Simulation summary

Q: What does HSE06 give for HfZrTi2O8 (space group Cmm2, #35) (uniaxially strained by -1% along [100])?
A: The calculated VBM–CBM gap is 3.92 eV.

Task: estimate the PBEsol result for β-pyrochlore CsW2O6 (+3% biaxial strain in (001), no Poisson relaxation).
Answer: calculated VBM–CBM gap 0.00 eV